First-principles data

[r2SCAN meta-GGA] WReS3Te (P3m1): magnetic moment = 0.11 μB per atom
[SevenNet-l3i5 (machine-learned potential)] CeLaTa2Te2 (P4mm): formation energy = -0.41 eV per atom
[SevenNet-0 (machine-learned potential)] CoRuTa4 (P4/mmm): lowest optical phonon at the zone centre (negative if imaginary) = 51.53 cm⁻¹
[GGA-PBEsol] PbAl2ZrO6 (R32): formation energy = -2.66 eV per atom